First-principles data

Q: What does AM05 give for K2ICl (P4/mmm)?
A: The bulk modulus is 12 GPa.

Q: What does PET-MAD-S 1.6 (machine-learned potential) give for Al2TeSSe (Cc)?
A: The bulk modulus is 26 GPa.

Q: What does PET-OMAD-S (machine-learned potential) give for Pd2Au12AlIn (Cmmm)?
A: The bulk modulus is 159 GPa.

Task: estimate the SevenNet-0 (machine-learned potential) result for the calcium ruthenium oxide CaRu2O6 (P-31m).
Answer: bulk modulus 93 GPa